Computed values

1. Ni2Si in Pnma, interstitial Cl, most stable site, Cl next to 4 Ni and 2 Si, Cl taken from Cl2 gas: r2SCAN+rVV10 on rescaled r2SCAN geometries (remark: not checked against measurements; the small cell strains the interstitial, raising its energy) solution energy (without zero-point energy) 5.93 eV, solution energy (with zero-point energy from r2SCAN) 5.96 eV
2. amorphous In-Ga-Zn oxide (In:Ga:Zn = 5:1:3), In atom (bonded to 5 O; 3.93 Å from the defect) at an O vacancy holding one H (charge -1; as H on metal; the missing O was bonded to 3 In and 1 Zn; nearest metals In at 2.0 Å, In at 2.0 Å, Zn at 2.3 Å, In at 2.5 Å and In at 3.7 Å): DFT-r2SCAN (remark: such values missed their lab check, which had only other elements; a learned potential made the glass; it may ionize in a larger cell; metals trap two of the electrons, and in HSE06 such forms are almost never as stable as charge +1) quadrupole coupling C_Q of ¹¹⁵In 255 MHz, field-gradient asymmetry η 0.46